Compound; Space group; Functional; Result; experiment
AsCdP3Sn2Zn; P1; r2SCAN; "mass density 4.904 g/cm³; average distance from each atom to its closest neighbor 2.458 Å; lattice constant a 5.824 Å; unit-cell edge length b 5.843 Å; c-axis length 7.106 Å; average nearest-neighbor distance at the 4-coordinate Sn site 2.550 Å"; -
calcium indium aluminum selenide (CaInAlSe4); I-4; r2SCAN; "mass density 4.023 g/cm³; average distance from each atom to its closest neighbor 2.494 Å; lattice constant a 6.679 Å; c-axis length 9.212 Å; average nearest-neighbor distance at the 4-coordinate Ca site 2.911 Å"; -
S2Se4Sn3; P-3m1; r2SCAN+D3(BJ); "mass density 5.396 g/cm³; average distance from each atom to its closest neighbor 2.664 Å; lattice constant a 3.770 Å; c-axis length 18.41 Å; average nearest-neighbor distance at the 6-coordinate Sn site 2.664 Å"; -
platinum indium germanide (Pt6InGe); I-42m; PBEsol; "mass density 18.17 g/cm³; average distance from each atom to its closest neighbor 2.624 Å; lattice constant a 5.578 Å; c-axis length 7.976 Å; average nearest-neighbor distance at the 12-coordinate In site 2.807 Å"; -
HNa3S; Pm-3m; PBEsol; "mass density 2.020 g/cm³; average distance from each atom to its closest neighbor 2.370 Å; lattice constant a 4.378 Å; average nearest-neighbor distance at the 2-coordinate Na site 2.189 Å"; -
Ca2RuH6; Fm-3m; r2SCAN; "mass density 3.354 g/cm³; average distance from each atom to its closest neighbor 1.890 Å; lattice constant a 7.185 Å; avg. distance from Ca to its 12 NNs 2.542 Å"; density 3.32 g/cm³ (fluorite-type metal lattice), a = 7.24 Å (fluorite-type metal lattice, X-ray powder diffraction)
tungsten cobalt silicide (WCo3Si4); R3; r2SCAN; "mass density 8.303 g/cm³; average distance from each atom to its closest neighbor 2.309 Å; lattice constant a 6.398 Å; c-axis length 8.005 Å; average nearest-neighbor distance at the 13-coordinate W site 2.635 Å"; -
ScZn2; Cmmm; r2SCAN; "mass density 5.692 g/cm³; average distance from each atom to its closest neighbor 2.643 Å; lattice constant a 4.312 Å; unit-cell edge length b 7.459 Å; c-axis length 3.188 Å; minimum pair distance r_min around Zn sites 2.487 Å"; -